Computed values

Task: estimate the r2SCAN+rVV10 result for MgAs2Se4 [R-3m].
Answer: average phonon frequency of the Mg atoms 216 cm⁻¹, average phonon frequency of the As atoms 120 cm⁻¹ and average phonon frequency of the Se atoms 127 cm⁻¹

Task: estimate the r2SCAN meta-GGA result for Tb3CuSiS7 [P63].
Answer: max. thickness-shear k² 12.4 %, largest effective transverse piezoelectric coefficient of a clamped film 1.18 C m⁻² and maximum energy harvesting figure of merit 8.4 GPa

Task: estimate the r2SCAN and r2SCAN+rVV10 result for HgBeTe2 [Cm].
Answer: highest polar LO phonon frequency 461 cm⁻¹

Task: estimate the r2SCAN meta-GGA result for WC-type ruthenium monoboride.
Answer: shortest Ru–B distance 2.18 Å

Q: What does r2SCAN+SOC give for free holes in La4N2S3 [Pnnm]?
A: The Seebeck coefficient at 600 K and a carrier concentration of 1e+18 cm⁻³ is 643 μV/K, the Seebeck coefficient at 600 K and a carrier concentration of 1e+19 cm⁻³ is 445 μV/K, the Seebeck coefficient at 600 K and a carrier concentration of 1e+20 cm⁻³ is 249 μV/K and the Seebeck coefficient at 600 K and a carrier concentration of 1e+21 cm⁻³ is 83 μV/K.

Q: What does HSE06 hybrid DFT give for free holes in gamma-tristrontium tungstate (remark: The holes are so heavy that they may hop rather than move in bands, which the calculation assumes)?
A: The (PF/τ)_max (300 K) is 1.3 ×10¹⁰ W/(m K² s), the (PF/τ)_max (600 K) is 1.5 ×10¹⁰ W/(m K² s) and the (PF/τ)_max (900 K) is 1.9 ×10¹⁰ W/(m K² s).

Q: What does HSE06+SOC give for free holes in Cu2ZnSiTeSe3 [Cm]?
A: The peak thermoelectric power factor per relaxation time at 300 K for a thermopower magnitude of 100 μV/K or more is 5.2 ×10¹⁰ W/(m K² s).

Task: estimate the PBEsol on HSE06 bands+SOC result for holes in wurtzite ZnS [P63mc].
Answer: ħω_max 43 meV

Task: estimate the r2SCAN+rVV10 result for 1T-zirconium disulfide.
Answer: mean CLTE (100 K) 9.2 ×10⁻⁶ K⁻¹, mean CLTE (200 K) 12.3 ×10⁻⁶ K⁻¹, mean CLTE (300 K) 13.3 ×10⁻⁶ K⁻¹, mean CLTE (400 K) 13.7 ×10⁻⁶ K⁻¹, mean CLTE (500 K) 13.9 ×10⁻⁶ K⁻¹ and mean CLTE (700 K) 14.0 ×10⁻⁶ K⁻¹
Experimentally, it has a linear thermal expansion coefficient of 11.7 10⁻⁶/K (300 to 1273 K).

Q: What does r2SCAN meta-GGA give for CsCdAsO4 [P21/m]?
A: The gravimetric heat capacity at constant volume (298 K) is 0.361 J/(g K).

Q: What does HSE06+SOC give for electrons as charge carriers in Ba3SrMg4F16 [Cm]?
A: The Seebeck coefficient at 300 K and a carrier concentration of 1e+18 cm⁻³ is -415 μV/K, the Seebeck coefficient at 300 K and a carrier concentration of 1e+19 cm⁻³ is -223 μV/K and the Seebeck coefficient at 300 K and a carrier concentration of 1e+20 cm⁻³ is -73 μV/K.

Task: estimate the r2SCAN+U result for W3O8 [Pbam].
Answer: ⟨ω_ph⟩ 386 cm⁻¹, Debye temperature Θ_D based on the mean phonon frequency ⟨ω⟩ 740 K, largest phonon band gap 14 cm⁻¹, zero-point energy correction 71.8 meV atom⁻¹ and gravimetric heat capacity at constant volume (298 K) 0.298 J/(g K)